Calculated properties

Task: estimate the r²SCAN result for the Mössbauer hyperfine parameters of 193Ir in Sr3Ir4Si4 in I-43m.
Answer: quadrupolar splitting for Ir -0.85 mm/s, Vzz at the Ir nucleus -5.51 ×10²¹ V/m² and ηQ(Ir) 0.00

Task: estimate the r2SCAN + SOC result for FeRh5In4 in P4/mmm.
Answer: m_orb(Fe) for M ∥ c 0.063 Bohr magnetons and orbital moment per Fe atom (M ∥ a) 0.053 Bohr magnetons

Q: What does r2SCAN + SOC give for n-type carriers in IrS2 in Pnma (remark: The undoped crystal's own electrons and holes change the coefficient by 10 μV/K or more up to 10¹⁹ per cm³ at 600 K and up to 10²⁰ at 900 K, and the second set's often at heavier doping and lower temperature too. Those values, of which some even have their sign reversed, hang on the gap, and on giving electrons and holes the same relaxation time. r2SCAN usually makes a gap too narrow. HSE06 gives these bands a gap of 1.11 eV)?
A: The peak τ-scaled power factor σS²/τ at 300 K under the constraint abs(S) ≥ 100 μV K⁻¹ is 9.2 ×10¹⁰ W/(m K² s).

Task: estimate the r²SCAN result for the 193Ir Mössbauer spectrum of CaTa2Ir2 in I4/mmm.
Answer: quadrupolar splitting for Ir -3.94 mm/s, Vzz at the Ir nucleus -25.5 ×10²¹ V/m² and ηQ(Ir) 0.00